| formula | space group | case | theory | remark | surface energy [J/m²] |
|---|---|---|---|---|---|
| Sr3Sc4O9 | R3 | (10-17) surface | r²SCAN | - | 1.2 |
| ZrIrAl | P-62m | (11-21) surface | r²SCAN | - | 1.8 |
| SnPOF₇ | Pbca | (001) face | r2SCAN+rVV10 | - | 0.1 |
| Nb₂In | I4/mmm | (103) face | r²SCAN | - | 1.8 |
| BaTi₅O₁₁ | P2₁/c | (121̄) face | r²SCAN | - | 1.0 |
| AgCd₂InSe₄ | I4̄2m | (102) face | r²SCAN | - | 0.4 |
| BaLa₁₇Sc₆O₃₆ | P1 | (011̄) face | r²SCAN | - | 1.0 |
| ScZr4N5 | Immm | (103) surface | r²SCAN | - | 2.0 |
| CaPd₃Sn₂ | C2/m | (201) face | r²SCAN | - | 1.0 |
| ordered ZnSn₀.₅Si₀.₅P₂ | I4̄ | (114) face | r²SCAN | - | 1.0 |
| YNi₆Ge₄ | R3̄m | (112̄6) face | r²SCAN | - | 1.2 |
| ZnSnSb2 | I-42d | (213) surface | r2SCAN+rVV10 | may be polar | 0.7 |
| HgIn₄Se₃ | Pmn2₁ | (110) face | r²SCAN | - | 0.3 |
| Zr₃P | P4₂/n | (411) face | GGA-PBEsol | - | 2.0 |
| Nb4Re | R-3m | (10-11) surface | r²SCAN | - | 3.0 |
| Na3Ir4Ge4 | I-43m | (321) surface | GGA-PBEsol | - | 1.2 |